Computed values

ZnNiP₂O₇ (space group P1̄, triclinic), at 600 K by r2SCAN+U -> cubic anharmonicity of the forces at classical thermal amplitudes as a percentage of the harmonic term 18, percentage of the inverse lifetime of heat-carrying phonons due to four-phonon collisions 16, percentage contribution of tunneling to thermal conductivity 29
GeTa2O6 (space group Cc), at 300 K by r2SCAN -> cubic anharmonicity of the forces at classical thermal amplitudes as a percentage of the harmonic term 14, percentage of the inverse lifetime of heat-carrying phonons due to four-phonon collisions 4, percentage contribution of tunneling to thermal conductivity 9
Zr₃SnO₈ (space group P4̄3m, cubic), at 600 K by r2SCAN -> cubic anharmonicity of the forces at classical thermal amplitudes as a percentage of the harmonic term 17, percentage of the inverse lifetime of heat-carrying phonons due to four-phonon collisions 23, percentage contribution of tunneling to thermal conductivity 39
NaLiNb₂O₄ (space group P3̄m1, trigonal), at 300 K by r2SCAN -> cubic anharmonicity of the forces at classical thermal amplitudes as a percentage of the harmonic term 12, percentage of the inverse lifetime of heat-carrying phonons due to four-phonon collisions 12, percentage contribution of tunneling to thermal conductivity 1
TmCuB₅O₁₀ (space group Ibam, orthorhombic), at 600 K by r2SCAN -> cubic anharmonicity of the forces at classical thermal amplitudes as a percentage of the harmonic term 18, percentage of the inverse lifetime of heat-carrying phonons due to four-phonon collisions 19, percentage contribution of tunneling to thermal conductivity 31
FeAu₃O₆ (space group C2/m, monoclinic), at 300 K by r2SCAN+U -> cubic anharmonicity of the forces at classical thermal amplitudes as a percentage of the harmonic term 14, percentage of the inverse lifetime of heat-carrying phonons due to four-phonon collisions 7, percentage contribution of tunneling to thermal conductivity 1
LaCuMnSe₃ (space group P2₁/m, monoclinic), at 300 K by r2SCAN -> cubic anharmonicity of the forces at classical thermal amplitudes as a percentage of the harmonic term 22, percentage of the inverse lifetime of heat-carrying phonons due to four-phonon collisions 9, percentage contribution of tunneling to thermal conductivity 17
ZnNiTiO₄ (space group Imma, orthorhombic), at 300 K by r2SCAN+U -> cubic anharmonicity of the forces at classical thermal amplitudes as a percentage of the harmonic term 17, percentage of the inverse lifetime of heat-carrying phonons due to four-phonon collisions 11, percentage contribution of tunneling to thermal conductivity 5